{"formula": "zinc-blende Si0.5Ge0.5", "case": "vanadium at an interstitial site, an ordered alloy, charge 0, spin 1/2, about C3v symmetry, nucleus: Ge with 4 Si at 2.38 to 2.40 Å, 4.91 Å from the atom with the most spin", "xc": "HSE06", "remark": "the ground state is unsure; the isotropic part lacks core polarization", "a_iso(⁷³Ge) [MHz]": -21.9, "b(⁷³Ge) (hyperfine tensor with A∥ = a + 2b) [MHz]": -1.59}
{"formula": "alpha-As2Te3", "sg": "C2/m", "case": "Co on As's site, on the 4i site with 6 Te neighbours at a mean 2.88 Å, with the pure elements as reservoirs", "xc": "rev-vdW-DF2 with HSE06 band edges", "remark": "not checked against measurements", "defect formation enthalpy with the Fermi energy at midgap [eV]": -0.09, "defect charge state q (EF at midgap) [e]": 0.00}
{"formula": "the reaction SiH4* → SiH3* + H* on Co/Si-terminated CoSi2(110)", "xc": "RPBE//rev-vdW-DF2", "remark": "it probably has a faster way to split; no saddle, as the path falls straight to the products; a reactant or product has no intact minimum", "energy of the highest point on the proposed path relative to the gas-phase reactant [eV]": 0.09}
{"formula": "a-Ta2O5 (4.7 OH/nm²)", "case": "Zr atom (in C7H12NOZr; bonded to O, N and 5 C, and to O of the surface) of the adsorbed product of the step O-Zr(C5H5)(NMe2)2* + H2O → O-Zr(C5H5)(NMe2)(OH)* + HNMe2 (earlier: ZrCp(NMe2)3 binds at O-H and loses NMe2 as HNMe2), adsorption density 0.79 nm⁻²", "xc": "r²SCAN+rVV10", "remark": "one small patch, and a learned potential made the glass; the surface is metastable, as it has a lower form; the product may have lower forms", "Zr–O bond length [Å]": 2.02, "Zr–N bond length [Å]": 2.03, "length of the shortest zirconium–carbon bond [Å]": 2.51, "max. Zr-C bond distance [Å]": 2.54, "Zr(adsorbate)-O(surface) bond distance [Å]": 1.97, "Δz above the uppermost heavy atom of the adsorbate-free surface [Å]": 0.9}
{"formula": "α-Al2O3", "case": "Al-site Ca neighboring Al-site Ca, most stable geometry for each charge state", "xc": "HSE06", "remark": "not checked against measurements", "hydrostatic strain-induced shift in formation energy for charge state q = 0 at ΔV/V = -1.5% [meV]": 609, "hydrostatic strain-induced shift in formation energy for charge state q = 0 at ΔV/V = +1.5% [meV]": -611, "ΔE_form (-2% biaxial strain, (001) plane, q = 0) [meV]": 1529, "ΔE_form (+2% biaxial strain, (001) plane, q = 0) [meV]": -1525, "E_form(ε = -1%) − E_form(ε = 0), uniaxial σ ∥ [100], q = 0, lowest-energy orientation [meV]": 212, "E_form(ε = +1%) − E_form(ε = 0), uniaxial σ ∥ [100], q = 0, lowest-energy orientation [meV]": -332}
{"formula": "surface reaction Mo(C6H6)(CO)3* → Mo(cyclo[CCHCHCHCHCH])(CO)3* + H* on Mo(110) precovered to 9.1 × 10¹⁴ NH per cm²", "case": "surface cell area 1.75 nm²", "xc": "harmonic transition-state theory on r²SCAN+rVV10//rev-vdW-DF2", "remark": "the same calculation in rev-vdW-DF2 missed its lab check on clean surfaces' barriers; the layer rearranges into a lower form than its reference; the barrier may be too high, as the path starts above the reactants' lowest state; counts from the reactant's rearranged layer; the top may be too high, as its layer is in a higher form than the reactant's; may be too fast, as any rise to the separated fragments isn't counted", "log10 of the rate constant of the forward reaction in s⁻¹ at 200 °C": -2.8, "log10 of the rate constant of the forward reaction in s⁻¹ at 300 °C": 0.1, "log10 of the rate constant of the forward reaction in s⁻¹ at 400 °C": 2.2}
{"formula": "N on O's site near the interface of amorphous HfO2 on amorphous InGa3Zn2O8", "case": "0.1 Å into the amorphous InGa3Zn2O8 from interface 1, at a site bonded to 2 Hf + 1 In", "xc": "HSE06", "remark": "one site in one model; includes a wider rearrangement of the stack; not converged with the cell's size; this method missed its lab check", "disproportionation energy U_eff for 2 D^q → D^(q+1) + D^(q−1), q = +4 [eV]": 0.51, "disproportionation energy U_eff for 2 D^q → D^(q+1) + D^(q−1), q = +3 [eV]": 0.46}
{"formula": "ZB GaAs", "case": "As vacancy neighboring As-site Si, overall spin moment 1 μB when the defect charge is +1, 0 μB when it is 0", "xc": "HISS", "remark": "one charge is never the lowest (negative U); one vibration describes it poorly; such barriers missed their lab check, and real ones can be far lower", "classical activation energy for hole capture at charge 0, from the CC diagram [eV]": 0.07}